Within DFT (r2SCAN), an O atom (bonded to 1 In, 1 Ga and 1 Zn; 3.40 Å from the defect) at interstitial H (charge -1; as a hydroxyl; nearest metals Ga at 2.2 Å, Ga at 2.3 Å, Ga at 2.6 Å, Zn at 2.7 Å and Ga at 2.8 Å) in InGaZnO4 (amorphous, quench rate = 270 K/ps) (remark: not checked against measurements; a learned potential made the glass; metals trap two of the electrons, and in HSE06 such forms are almost never as stable as charge +1; includes a lasting rearrangement of the glass; without the cell's charged background, about 0.2 eV higher per unit of positive charge; with the core hole its sign may differ) is found to have an O 1s XPS binding energy shift (initial-state approximation) referenced to the mean of all O sites in the defect-free film of 0.20 eV and an O 1s binding energy shift in the initial-state approximation, relative to the same atom without the defect of 0.26 eV.
Within DFT (r2SCAN), an O atom (bonded to 2 Ga and 1 Zn; 2.77 Å from the defect) at interstitial H (charge -1; as H on metal; nearest metals Zn at 1.7 Å, Ga at 1.9 Å, Ga at 2.5 Å, Ga at 2.8 Å and Zn at 3.1 Å) in a-InGaZnO (In:Ga:Zn = 1:2:1) (remark: not checked against measurements; a learned potential made the glass; usually not the lowest form at this charge; includes a lasting rearrangement of the glass; without the cell's charged background, about 0.2 eV higher per unit of positive charge; with the core hole its sign may differ) is found to have an O 1s XPS binding energy shift (initial-state approximation) referenced to the mean of all O sites in the defect-free film of -0.02 eV and an O 1s binding energy shift in the initial-state approximation, relative to the same atom without the defect of -0.04 eV.
An O atom (bonded to 4 In; 3.53 Å from the defect) at interstitial H (charge +1; as a hydroxyl; nearest metals In at 2.5 Å, In at 2.6 Å, In at 2.8 Å, In at 2.9 Å and In at 2.9 Å) in a-InGaZnO (In:Ga:Zn = 10:1:1) was studied in DFT (r2SCAN) (remark: not checked against measurements; a learned potential made the glass; the structure isn't a minimum in HSE06; includes a lasting rearrangement of the glass; without the cell's charged background, about 0.2 eV higher per unit of positive charge; with the core hole its sign may differ), where its O 1s XPS binding energy shift (initial-state approximation) referenced to the mean of all O sites in the defect-free film equals 0.08 eV and its O 1s binding energy shift in the initial-state approximation, relative to the same atom without the defect equals -0.19 eV.
Within DFT (r2SCAN), an O atom (bonded to 2 In, 1 Ga and 1 Zn; 3.94 Å from the defect) at an O vacancy (charge 0; the missing O was bonded to 4 In; nearest metals In at 1.7 Å, In at 2.1 Å, In at 2.2 Å, In at 2.4 Å and Ga at 3.4 Å) in a-InGaZnO (In:Ga:Zn = 3:1:2) (remark: not checked against measurements; a learned potential made the glass; includes a lasting rearrangement of the glass; with the core hole its sign may differ) is found to have an O 1s XPS binding energy shift (initial-state approximation) referenced to the mean of all O sites in the defect-free film of 0.00 eV and an O 1s binding energy shift in the initial-state approximation, relative to the same atom without the defect of -0.07 eV.
An O atom (neighbours In at 2.10 Å (which has 5 O), In at 2.12 Å (6 O), In at 2.12 Å (5 O); 2.23 Å from the defect) at an O vacancy (charge +2; the missing O was bonded to 3 In; nearest metals In at 2.2 Å, In at 2.2 Å, In at 2.7 Å, In at 3.4 Å and In at 3.6 Å) in a-InGaZnO (In:Ga:Zn = 3:1:1) was studied in DFT (r2SCAN) (remark: not checked against measurements; a learned potential made the glass; includes a lasting rearrangement of the glass; without the cell's charged background, about 0.2 eV higher per unit of positive charge; with the core hole its sign may differ), where its O 1s XPS binding energy shift (initial-state approximation) referenced to the mean of all O sites in the defect-free film equals 0.48 eV and its O 1s binding energy shift in the initial-state approximation, relative to the same atom without the defect equals 0.32 eV.
An O atom (bonded to 2 In and 1 Zn; 3.87 Å from the defect) at an O vacancy (charge 0; the missing O was bonded to 3 In; nearest metals In at 1.7 Å, In at 1.8 Å, In at 2.8 Å, In at 3.3 Å and In at 3.7 Å) in indium zinc oxide (amorphous, 2 In per 1 Zn) was studied in DFT (r2SCAN) (remark: not checked against measurements; a learned potential made the glass; with the core hole its sign may differ), where its O 1s XPS binding energy shift (initial-state approximation) referenced to the mean of all O sites in the defect-free film equals 0.18 eV and its O 1s binding energy shift in the initial-state approximation, relative to the same atom without the defect equals 0.03 eV.
An O atom (neighbours Ga at 1.87 Å (which has 4 O), Ga at 1.90 Å (5 O), Ga at 1.93 Å (4 O); 2.35 Å from the defect) at interstitial H (charge -1; as H on metal; nearest metals Ga at 1.7 Å, Ga at 1.8 Å, Ga at 2.3 Å, Ga at 2.8 Å and In at 3.3 Å) in amorphous In-Ga oxide (In:Ga = 1:5) was studied in DFT (r2SCAN) (remark: not checked against measurements; a learned potential made the glass; usually not the lowest form at this charge; without the cell's charged background, about 0.2 eV higher per unit of positive charge; with the core hole its sign may differ), where its O 1s XPS binding energy shift (initial-state approximation) referenced to the mean of all O sites in the defect-free film equals 0.01 eV and its O 1s binding energy shift in the initial-state approximation, relative to the same atom without the defect equals -0.74 eV.
An O atom (bonded to 1 In and 3 Zn; 3.22 Å from the defect) at interstitial H (charge +1; as a hydroxyl; nearest metals Ga at 2.5 Å, Zn at 2.5 Å, Zn at 2.5 Å, Zn at 2.6 Å and Zn at 2.9 Å) in a-InGaZnO (In:Ga:Zn = 1:1:4) was studied in DFT (r2SCAN) (remark: not checked against measurements; a learned potential made the glass; without the cell's charged background, about 0.2 eV higher per unit of positive charge; with the core hole its sign may differ), where its O 1s XPS binding energy shift (initial-state approximation) referenced to the mean of all O sites in the defect-free film equals 0.26 eV and its O 1s binding energy shift in the initial-state approximation, relative to the same atom without the defect equals 0.07 eV.
An O atom (bonded to 4 Ga; 3.07 Å from the defect) at interstitial H (charge +1; as a hydroxyl; nearest metals Ga at 2.5 Å, Ga at 2.6 Å, Ga at 2.9 Å, Ga at 3.0 Å and Ga at 3.3 Å) in non-crystalline Ga2O3 was studied in DFT (r2SCAN) (remark: not checked against measurements; a learned potential made the glass; without the cell's charged background, about 0.2 eV higher per unit of positive charge; with the core hole its sign may differ), where its O 1s XPS binding energy shift (initial-state approximation) referenced to the mean of all O sites in the defect-free film equals 0.31 eV and its O 1s binding energy shift in the initial-state approximation, relative to the same atom without the defect equals 0.45 eV.
An O atom (bonded to 1 Ga and 2 Zn; to 1 In, 1 Ga and 2 Zn without the defect; 3.01 Å from the defect) at an O vacancy (charge +2; the missing O was bonded to 1 In, 2 Ga and 1 Zn; nearest metals In at 2.2 Å, Ga at 2.2 Å, Ga at 2.4 Å, Zn at 3.1 Å and Ga at 3.2 Å) in a-InGaZnO (In:Ga:Zn = 4:2:3) was studied in DFT (r2SCAN) (remark: not checked against measurements; a learned potential made the glass; the structure isn't a minimum in HSE06; without the cell's charged background, about 0.2 eV higher per unit of positive charge; with the core hole its sign may differ), where its O 1s XPS binding energy shift (initial-state approximation) referenced to the mean of all O sites in the defect-free film equals -0.37 eV and its O 1s binding energy shift in the initial-state approximation, relative to the same atom without the defect equals -0.28 eV.
Within DFT (r2SCAN), an O atom (neighbours Ga at 1.79 Å (which has 4 O), Zn at 1.87 Å (5 O), In at 2.12 Å (4 O); 3.97 Å from the defect) at an O vacancy holding one H (charge -1; as H on metal; the missing O was bonded to 1 In and 3 Ga; nearest metals Ga at 1.8 Å, Ga at 2.2 Å, In at 2.2 Å, Ga at 2.4 Å and Ga at 3.0 Å) in a-InGaZnO (In:Ga:Zn = 1:3:2) (remark: not checked against measurements; a learned potential made the glass; metals trap two of the electrons, and in HSE06 such forms are almost never as stable as charge +1; includes a lasting rearrangement of the glass; without the cell's charged background, about 0.2 eV higher per unit of positive charge; with the core hole its sign may differ) is found to have an O 1s XPS binding energy shift (initial-state approximation) referenced to the mean of all O sites in the defect-free film of -0.75 eV and an O 1s binding energy shift in the initial-state approximation, relative to the same atom without the defect of -0.47 eV.
An O atom (bonded to 1 In and 2 Ga; 3.01 Å from the defect) at an O vacancy (charge +2; the missing O was bonded to 1 In and 2 Ga; nearest metals In at 2.1 Å, Ga at 2.3 Å, Ga at 2.5 Å, Ga at 2.6 Å and Ga at 3.5 Å) in a-InGaZnO (In:Ga:Zn = 2:3:1) was studied in DFT (r2SCAN) (remark: not checked against measurements; a learned potential made the glass; without the cell's charged background, about 0.2 eV higher per unit of positive charge; with the core hole its sign may differ), where its O 1s XPS binding energy shift (initial-state approximation) referenced to the mean of all O sites in the defect-free film equals 0.22 eV and its O 1s binding energy shift in the initial-state approximation, relative to the same atom without the defect equals 0.16 eV.